First-principles data

MgCu2 (P6_3/mmc), (10-10) surface, 8.5 Å film; DFT-PBEsol; E_surf: 1.36 J m⁻²
Mn3FeC4 (Pmm2); r2SCAN+rVV10; V/N: 9.9 Å^3/atom